First-principles data

Ni₂SeTe, ultrathin sheet
functional: PBEsol
remark: doubtful
work function φ: 4.93 eV

GeSSe, ultrathin sheet
functional: PBEsol
remark: doubtful
work function φ: 5.55 eV